First-principles data

SnPb2STeSe [C2, #5] by AM05 (remark: doubtful: the cell and its end members may not have kept one structure) -> excess enthalpy over a mechanical mixture of Imm2 Pb2SnSSe2 and Imm2 Pb2SnSTe2 14.32 meV/atom